Computed values

bare Ru(0001) versus hydroxylated monoclinic ZrO2(-111), with 4.5 bridging OH per nm², initial uptake of bis(ethylcyclopentadienyl)ruthenium after the inhibitor (dimethylamino)trimethylsilane (100 Pa; a layer with a one-molecule gap in each cell wherever it stays), precursor at 10 Pa by transition-state theory on r2SCAN+rVV10 (no better than guessing on published processes) (remark: this method missed its lab check on sticking probabilities; first steps on ideal surfaces, not a film's selectivity; this approach missed its lab check on selectivity; uptake on Ru(0001) may be too high) -> log10 of the Ru(0001)/ZrO2 uptake rate ratio at 150 °C 31.7
outward transport of fluorine atoms at the TaSi2 (10-12) facet terminated by silicon, 1.0 F atoms/nm², from the most stable subsurface site within 2.15 Å of the surface to the most stable surface site by rev-vdW-DF2 + harmonic transition-state theory (remark: not checked against measurements; a host atom moved far off its site) -> log₁₀(k/s⁻¹) at 200 °C 10.4, log₁₀(k/s⁻¹) at 300 °C 10.8, log₁₀(k/s⁻¹) at 400 °C 11.1
a-InGaZnO (In:Ga:Zn = 2:2:1), Zn atom (bonded to 4 O; 3.74 Å from the defect) at interstitial H (charge -1; as H on metal; nearest metals Zn at 1.6 Å, In at 1.9 Å, In at 3.0 Å, Zn at 3.3 Å and Zn at 3.3 Å) by r2SCAN (remark: not checked against measurements; a learned potential made the glass; usually not the lowest form at this charge; includes a lasting rearrangement of the glass; without the cell's charged background, about 0.2 eV higher per unit of positive charge; with the core hole its sign may differ) -> Zn 1s XPS binding energy shift (initial-state approximation) referenced to the mean of all Zn sites in the defect-free film 0.18 eV, change in the atom's initial-state Zn 1s binding energy on introducing the defect 0.14 eV
amorphous InGaZnO4 of low density (4.75 g/cm³), O atom (bonded to 2 In and 1 Ga; 3.62 Å from the defect) at interstitial H (charge -1; as a hydroxyl; nearest metals Zn at 2.4 Å, In at 2.7 Å, In at 2.8 Å, Zn at 2.9 Å and In at 2.9 Å) by r2SCAN (remark: not checked against measurements; a learned potential made the glass; metals trap two of the electrons, and in HSE06 such forms are almost never as stable as charge +1; includes a lasting rearrangement of the glass; without the cell's charged background, about 0.2 eV higher per unit of positive charge; with the core hole its sign may differ) -> O 1s XPS binding energy shift (initial-state approximation) referenced to the mean of all O sites in the defect-free film 0.05 eV, change in the atom's initial-state O 1s binding energy on introducing the defect -0.13 eV
amorphous-phase ZrO2, reaction Zr-O + NH3 → Zr-NH2 + H-O of one molecule with one Zr-O bond, minimum from a search over such bonds by r2SCAN on r2SCAN+rVV10 geometries (remark: barely checked against measurements; a learned potential made the glass; probably about 0.2 eV too low, to judge by coupled cluster on molecules; the search is unsure in glasses with a metal; the molecule may have easier ways to react; the attacked bond doesn't fully break) -> barrier height ΔE‡ relative to the infinitely separated molecule and glass 0.56 eV
M-phase (P21/c) HfO2 (001) film with 4 layers of metal ions and vacuum on both sides, exchange of one O for 2 F on both faces, 2 per face per 26 Å² cell by one-shot HSE06 on r2SCAN+rVV10 orbitals and geometries (remark: not checked against measurements; the k-mesh can miss a band edge) -> E_vac − E_CBM(bulk) averaged over both faces 4.49 eV
cementite-type PPd3 by rev-vdW-DF2 (remark: not checked against measurements; counts from a falsely ferromagnetic state of an element) -> harmonic Gibbs free energy of formation at 200 °C from solid Pd and black phosphorus -0.482 eV per atom, harmonic Gibbs free energy of formation at 300 °C from solid Pd and black phosphorus -0.485 eV per atom, harmonic Gibbs free energy of formation at 400 °C from solid Pd and black phosphorus -0.489 eV per atom
gas-phase pre-insertion complex of MoOF4 and SiCl2 leading to MoO(SiCl2F)F3, total electron spin 0 by ωB97X-D3(BJ) -> entropy with respect to the infinitely separated reactants (298 K, 1 bar) -157.9 J/(mol K), Mo–Cl distance for the extra bond between the two reactants 2.67 Å, Mayer bond order of the extra molybdenum–chlorine bond connecting the two reactant fragments 0.51, overall charge on the first reactant's atoms by Hirshfeld (stockholder) partitioning 0.09 e
a-InGaZnO (In:Ga:Zn = 4:2:3), O atom (bonded to 2 In and 2 Zn; 3.07 Å from the defect) at interstitial H (charge -1; as H on metal; nearest metals In at 1.8 Å, In at 2.2 Å, Zn at 2.4 Å, In at 2.5 Å and In at 3.1 Å) by r2SCAN (remark: not checked against measurements; a learned potential made the glass; usually not the lowest form at this charge; without the cell's charged background, about 0.2 eV higher per unit of positive charge; with the core hole its sign may differ) -> O 1s XPS binding energy shift (initial-state approximation) referenced to the mean of all O sites in the defect-free film 0.19 eV, change in the atom's initial-state O 1s binding energy on introducing the defect -0.08 eV
IrSi in Pnma, #62, hydrogen diffusing interstitially by r2SCAN (remark: not checked against measurements) -> migration barrier for 3D diffusion without ZPE correction 0.48 eV, activation barrier for 3D migration including zero-point vibrational energy 0.50 eV
RuTi in Pm-3m, #221, vacancy-assisted tungsten migration, Ti-site substitutional–vacancy pair, vacancy also on the Ti site by r2SCAN (remark: not checked against measurements) -> solute–vacancy binding enthalpy at 0 K (positive when the pair is bound) 0.37 eV
Re in P6_3/mmc, #194, W dissolved by r2SCAN (remark: this method missed its lab check on differences between solutes) -> Q_vac (equilibrium, from the most stable site) 4.81 eV